Simulation summary

1. rutile GeO2 (space group P42/mnm, No. 136), (100) surface, 8.9 Å thick film: HSE06@PBE EA 5.87 eV
2. SnPb2Mg3Se6 (space group C2/m, No. 12), (010) surface, 18.5 Å thick film: r2SCAN EA 3.41 eV